Simulation summary

face-centered cubic titanium, (110) facet, 14.3 Å thick film; GGA-PBE (remark: doubtful: it includes the strain energy of another functional's geometry); specific surface energy 1.86 J/m^2; vs experimental value: Ti (P63/mmc): mean surface energy = 1.7 J/m²
HfSnO4 (I41/amd), (110) facet, 9.6 Å thick film; GGA-PBE; specific surface energy 0.86 J/m^2
cubic potassium tetrahydridoborate (F-43m), (110) facet, 9.5 Å thick film; PET-MAD-S 1.6 (machine-learned potential); specific surface energy 0.29 J/m^2
NiAs-type CrTe (P63/mmc), (11-20) surface, 4.0 Å film; GGA-PBEsol; specific surface energy 0.47 J/m^2
Pd2AuSn2 (P3m1), (11-20) facet, 8.9 Å thick film; GGA-PBEsol; specific surface energy 0.95 J/m^2
Mn3Pt (P63/mmc), (0001) surface, 7.9 Å film; r²SCAN (remark: doubtful); specific surface energy 2.74 J/m^2
diaspore (HAlO2), (010) facet, 7.1 Å thick film; LDA (remark: doubtful: it includes the strain energy of another functional's geometry); specific surface energy 2.08 J/m^2; vs experimental value: HAlO2 (boehmite, Cmcm): mean surface energy = 0.5 J/m²
AlGa2PAs2 (Imm2), (100) surface, 8.0 Å film; SevenNet-l3i5 (machine-learned potential); specific surface energy 0.67 J/m^2
Rh (Fm-3m), (110) surface, 4.0 Å film; MEAM (force field); specific surface energy 2.80 J/m^2
BaSrBi (Imm2), (100) surface, 10.3 Å film; PET-MAD-S 1.6+D3(BJ) (machine-learned potential); specific surface energy 0.49 J/m^2
Zn4SSeTe2 (Cm), (010) facet, 6.3 Å thick film; SevenNet-l3i5 (machine-learned potential); specific surface energy 0.28 J/m^2
Al2CTe (R3m), (11-20) facet, 5.4 Å thick film; PET-OMAD-S (machine-learned potential); specific surface energy 0.74 J/m^2
BaPtSb (P-6m2), (11-20) facet, 6.8 Å thick film; GGA-PBEsol; specific surface energy 0.86 J/m^2
hcp elemental ruthenium (P63/mmc), (0001) facet, 12.7 Å thick film; GGA-PBEsol; specific surface energy 3.02 J/m^2
InAlO3 (P63/mmc), (10-10) facet, 11.3 Å thick film; MACE-MPA-0+D3(BJ) (machine-learned potential); specific surface energy 1.26 J/m^2
Ta3Mo2 (Fmmm), (010) facet, 4.6 Å thick film; GGA-PBEsol; specific surface energy 2.81 J/m^2
TiGeSi (Fdd2), (100) facet, 3.7 Å thick film; r²SCAN; specific surface energy 1.63 J/m^2
BaMg2P2 (P-3m1), (11-20) facet, 8.8 Å thick film; GGA-PBE; specific surface energy 0.71 J/m^2
CdZnTe2 (P3m1), (11-20) surface, 6.7 Å film; GGA-PBE; specific surface energy 0.18 J/m^2
Pb2SeTe (R-3m), (11-20) facet, 4.4 Å thick film; LAK (remark: doubtful: it includes the strain energy of another functional's geometry); specific surface energy 0.16 J/m^2
WSiC2 (P3m1), (11-20) facet, 6.2 Å thick film; GGA-PBEsol; specific surface energy 2.22 J/m^2
orthorhombic Sr2Ge (Pnma), (110) surface, 4.4 Å film; PBE+D3(BJ) (remark: doubtful: it includes the strain energy of another functional's geometry); specific surface energy 0.78 J/m^2
TiW4 (C2/m), (110) facet, 8.4 Å thick film; EAM (force field); specific surface energy 2.66 J/m^2
MgCd4S4Te (I-4m2), (100) surface, 4.3 Å film; PET-OMat-S+D3(BJ) (machine-learned potential); specific surface energy 0.46 J/m^2
β-trigermanium tetranitride (P63/m), (0001) facet, 7.8 Å thick film; r2SCAN+D3(BJ) (remark: doubtful: it includes the strain energy of another functional's geometry); specific surface energy 2.43 J/m^2
MgZnTe2 (R3m), (11-20) facet, 8.8 Å thick film; SevenNet-0 (machine-learned potential); specific surface energy 0.25 J/m^2
CoAg (P-6m2), (11-20) facet, 6.7 Å thick film; GGA-PBEsol; specific surface energy 1.29 J/m^2
ScNbC2 (R-3m), (10-10) facet, 5.5 Å thick film; SevenNet-l3i5 (machine-learned potential); specific surface energy 3.18 J/m^2
zincblende cadmium(II) selenide (F-43m), (110) facet, 8.6 Å thick film; PET-OMAD-S (machine-learned potential); specific surface energy 0.33 J/m^2
titanium(II) selenide (P63/mmc), (10-10) facet, 11.6 Å thick film; GGA-PBEsol; specific surface energy 1.07 J/m^2
InGaAs2 (P3m1), (11-20) surface, 10.4 Å film; r2SCAN+rVV10; specific surface energy 0.61 J/m^2
rutile SnO2 (P42/mnm), (110) surface, 10.1 Å film; GGA-PBEsol; specific surface energy 1.21 J/m^2